DFT results

compound & symmetry & functional & remark & hole mass (harmonic mean over directions) [m_e] \\
\hline
Ba2 Nb2 O7 & No. 12 & r2SCAN & - & 2.762 \\
Li9NSe3 & Pm-3m & TASK & - & 1.119 \\
As1 Ba3 Br3 P2 Sr3 & No. 8 & PBEsol+D3(BJ) & doubtful & 0.717 \\
Ba3 S6 Sn1 Sr2 & No. 5 & r²SCAN+rVV10+SOC & doubtful & 1.337 \\